Simulation summary

Q: What does HISS give for Zr2VC3 [No. 123]?
A: The D(E) averaged from about 0.4 eV below to about 0.4 eV above EF is 0.264 states/eV per atom.

Q: What does DFT (PBEsol) give for CGe2Pb4Si [No. 121]?
A: The D(E) averaged from about 0.4 eV below to about 0.4 eV above EF is 0.192 states/eV per atom, the ω_max(Γ) of the simulation cell is 447.0 1/cm and the E_mix (ref. CGe2Si5 and CGe2Pb5, both I-42m) is 156.6 meV/atom.

Q: What does DFT (r2SCAN) give for Nb3Mo2WRu3Ni3 [No. 2]?
A: The D(E) averaged from about 0.4 eV below to about 0.4 eV above EF is 0.740 states/eV per atom, the ω_max(Γ) of the simulation cell is 258.7 1/cm and the E_mix (ref. NbMoRuNi and NbWRuNi, both Pmmm) is -1.118 meV/atom.

Task: estimate the r²SCAN+rVV10 result for TaMn3S8 [No. 166].
Answer: D(E) averaged from about 0.4 eV below to about 0.4 eV above EF 0.372 states/eV per atom, DOS spin polarization near EF 49.32 %, ω_max(Γ) of the simulation cell 381.4 1/cm and maximum site-projected spin moment 3.322 μB

Task: estimate the DFT-LDA result for La6N4SeS [No. 12].
Answer: D(E) averaged from about 0.4 eV below to about 0.4 eV above EF 0.205 states/eV per atom

Q: What does BEEF-vdW give for AuZn [Pmma]?
A: The D(E) averaged from about 0.4 eV below to about 0.4 eV above EF is 0.248 states/eV per atom and the ω_max(Γ) of the simulation cell is 157.6 1/cm.

Task: estimate the MS0 result for YTiB4 [Pmmm] (1 + 1 superlattice).
Answer: D(E) averaged from about 0.4 eV below to about 0.4 eV above EF 0.221 states/eV per atom

Task: estimate the optB88-vdW result for SrZnF5 [No. 15].
Answer: D(E) averaged from about 0.4 eV below to about 0.4 eV above EF 1.063 states/eV per atom

Task: estimate the HISS result for SrAuAg [No. 2].
Answer: D(E) averaged from about 0.4 eV below to about 0.4 eV above EF 0.306 states/eV per atom

Q: What does r²SCAN+rVV10 give for Ta10ZrV [C2/m]?
A: The D(E) averaged from about 0.4 eV below to about 0.4 eV above EF is 1.375 states/eV per atom.

Q: What does WC give for In3N2As [No. 8]?
A: The D(E) averaged from about 0.4 eV below to about 0.4 eV above EF is 0.087 states/eV per atom.

Task: estimate the DFT (r2SCAN) result for Ta2NbV3Mn6 [No. 65] (+3% biaxial strain in the (010) plane, other dimensions held).
Answer: D(E) averaged from about 0.4 eV below to about 0.4 eV above EF 0.382 states/eV per atom, strain energy per atom 38.72 meV/atom and half-trace of the in-plane stress tensor (compression negative) 14.80 GPa

Task: estimate the DFT (PBEsol) result for Ca6AgAuIn4 [I4/mmm].
Answer: D(E) averaged from about 0.4 eV below to about 0.4 eV above EF 0.522 states/eV per atom

Q: What does WC give for Ag2Cu3Al2 [No. 12]?
A: The D(E) averaged from about 0.4 eV below to about 0.4 eV above EF is 0.256 states/eV per atom.

Q: What does HISS give for Cr2MoRh9 [P-3m1]?
A: The D(E) averaged from about 0.4 eV below to about 0.4 eV above EF is 0.581 states/eV per atom, the DOS spin polarization near EF is 22.47 % and the maximum site-projected spin moment is 3.503 μB.

Task: estimate the PBEsol+SOC result for TaWMo2S8 [P3m1] (on the lattice of TaWV2S8).
Answer: D(E) averaged from about 0.4 eV below to about 0.4 eV above EF 0.181 states/eV per atom